Computed values

1. MgSe2 (Pnnm), (001) surface, ending in MgSe2 over MgSe2: r²SCAN surface energy 0.55 J/m²
2. Na2CdCl4 (No. 55), (111) facet, Cl-terminated, with Cl and Na beneath: r²SCAN surface energy 0.24 J/m²